{"compound": "AuCdF5", "space_group": "P-1", "system": "(001) biaxial strain, ε∥ = -2.25%, ε⊥ = 0", "method": "PBEsol", "remark": "doubtful", "electron effective mass m* [mₑ]": 4.47}
{"compound": "AlLuH6", "space_group": "R-3m", "system": "at 2 GPa", "method": "HSE06", "electron effective mass m* [mₑ]": 0.28}
{"compound": "ZrPtS4", "space_group": "P2/m", "system": "-1% uniaxial strain along [001]", "method": "rSCAN", "electron effective mass m* [mₑ]": 0.45}
{"compound": "BaTiO3", "space_group": "I4/m", "method": "PBEsol", "electron effective mass m* [mₑ]": 2.10, "measured": "BaTiO3 (phase not stated): electron mass 10 m_e (smallest effective mass, slightly oxygen-deficient)"}
{"compound": "AsTe2", "space_group": "C2/m", "method": "vdW-DF", "electron effective mass m* [mₑ]": 0.09}
{"compound": "Al3In3P2As4", "space_group": "P3m1", "system": "+1.5% equibiaxial strain in (0001)", "method": "PBEsol", "electron effective mass m* [mₑ]": 0.05}
{"compound": "B3 MgTe", "method": "PBEsol", "electron effective mass m* [mₑ]": 0.16}
{"compound": "Cd2Pb3S5", "space_group": "I4/mmm", "system": "-1.5% equibiaxial strain in (100)", "method": "PBEsol", "remark": "doubtful: the gap is so narrow that the bands may be inverted", "electron effective mass m* [mₑ]": 0.21}
{"compound": "PaRbF6", "space_group": "Cmme", "system": "at 5 GPa", "method": "r²SCAN+D3(BJ)", "remark": "doubtful", "electron effective mass m* [mₑ]": 6.39}
{"compound": "Sc4Ba3O9", "space_group": "R-3", "method": "r2SCAN", "remark": "doubtful", "electron effective mass m* [mₑ]": 2.08}
{"compound": "RhRb3H6", "space_group": "Fm-3m", "method": "r2SCAN", "electron effective mass m* [mₑ]": 0.55}
{"compound": "C13H10N4O5", "space_group": "C2", "system": "(010) biaxial strain, ε∥ = +3%, ε⊥ = 0", "method": "rVV10", "electron effective mass m* [mₑ]": 4.15}
{"compound": "Zn2BePbTe4", "space_group": "P3m1", "method": "PBEsol", "electron effective mass m* [mₑ]": 0.66}
{"compound": "Cd4S3Se", "space_group": "Pm", "system": "+3% shear strain between [100] and [001]", "method": "r2SCAN", "electron effective mass m* [mₑ]": 0.14}
{"compound": "Y2Si2O7", "space_group": "Fd-3m", "system": "-0.5% strain applied along the [110] axis", "method": "SCAN", "remark": "doubtful", "electron effective mass m* [mₑ]": 1.30}
{"compound": "GdAgOSe", "space_group": "P4/nmm", "method": "PBEsol", "electron effective mass m* [mₑ]": 0.19}